Simulation summary

We ran PBEsol ΔSCF on r2SCAN+rVV10 geometries on a C atom (in C14H17Ru; bonded to H, 2 C and Ru, and to 2 Ru of the surface) of the adsorbed product of the step Ru(EtCp)2 → C14H17Ru* + H* (Ru(EtCp)2 dissociates at a C-H bond of an ethyl's CH3) on pristine ruthenium (0001) substrate (coverage 0.99 per nm²) (remark: not checked against measurements; the product may have lower forms) and found that its ΔE$_{B}$(C 1s) after adding the work function Φ of the adsorbate-free surface, relative to C bound to H, 2 C and Ru in gaseous (EtCp)2Ru (1.43, 1.43 and 2.18 Å from its non-H neighbors) is 0.76 eV.